DFT results

When Rb3CeTb2S6 (space group C2/m) is calculated with r²SCAN+rVV10, the effective electron mass in the b direction is 0.66 m0, the electron mass 6° off the a-axis is 0.67 m0 and the electron effective mass at 6° from c* is 0.73 m0. We ran r2SCAN on LaZn3As3 (space group #40) and found that its effective electron mass in the b direction is 0.37 m0, its electron mass parallel to the c-axis is 0.57 m0 and its electron mass parallel to the a-axis is 0.75 m0. When AmBr2 (space group #62) is calculated with r²SCAN+rVV10, the electron mass parallel to the c-axis is 0.30 m0, the electron mass parallel to the a-axis is 0.44 m0 and the effective electron mass in the b direction is 0.45 m0. When Li2GeS3 (space group Cmc21) is calculated with r2SCAN, the electron mass parallel to the c-axis is 0.67 m0, the electron mass parallel to the a-axis is 0.83 m0 and the effective electron mass in the b direction is 1.1 m0. We ran r2SCAN on CsAs4F13 (space group I-4) and found that its effective mass of conduction electrons within the a–b plane is 1.9 m0 and its electron mass parallel to the c-axis is 9.6 m0. When K3PS4 (space group #62) is calculated with r²SCAN+rVV10, the effective electron mass in the b direction is 1.1 m0, the electron mass parallel to the a-axis is 4.6 m0 and the electron mass parallel to the c-axis is 5.1 m0. We ran r²SCAN+rVV10 on Li2Tl2GeTe4 (space group #42) and found that its effective electron mass in the b direction is 0.31 m0, its electron mass parallel to the c-axis is 0.40 m0 and its electron mass parallel to the a-axis is 0.49 m0. When Rb3KIn2Br6 (space group C2/m) is calculated with r²SCAN+rVV10, the effective electron mass in the b direction is 0.42 m0, the electron effective mass at 22° from c* is 0.60 m0 and the effective electron mass m*_e (∥ [10−1]) is 1.0 m0. When FrVTeO6 (space group #74) is calculated with r2SCAN, the electron mass parallel to the a-axis is 1.7 m0, the electron mass parallel to the c-axis is 3.0 m0 and the effective electron mass in the b direction is 5.4 m0. When Cs2Sn2Se2S (space group #12) is calculated with r²SCAN+rVV10, the effective electron mass in the b direction is 1.4 m0, the electron mass 15° off the a-axis is 1.4 m0 and the electron effective mass at 15° from c* is 2.7 m0. We ran r2SCAN on TlCrPa2O8 (space group #65) and found that its effective electron mass in the b direction is 0.55 m0, its electron mass parallel to the a-axis is 1.0 m0 and its electron mass parallel to the c-axis is 1.3 m0. When NaZn2GaCl6 (space group #15) is calculated with r²SCAN+rVV10, the effective electron mass at 15° to the a* axis is 0.62 m0, the effective electron mass in the b direction is 4.1 m0 and the conduction-band effective mass at 15° from the c axis is 6.5 m0. We ran r²SCAN+U on KFe2Al3Si2O10(OH)2 (space group #1) and found that its m_e* (11° from [110]) is 0.80 m0, its m_e* (14° from [1−10]) is 0.83 m0 and its conduction-band effective mass at 13° from the c axis is 0.88 m0. We ran r²SCAN+U on MgCoSi2O6 (space group #15) and found that its electron mass parallel to the c-axis is 37 m0. We ran r2SCAN on tetragonal NaNbO3 (space group #127) and found that its effective mass of conduction electrons within the a–b plane is 0.65 m0 and its electron mass parallel to the c-axis is 0.30 m0. We ran r²SCAN+rVV10 on C10H5F4MnO2 (space group P-1) and found that its electron mass 2° off the a-axis is 1.8 m0 and its conduction-band effective mass at 4° from the c axis is 9.8 m0.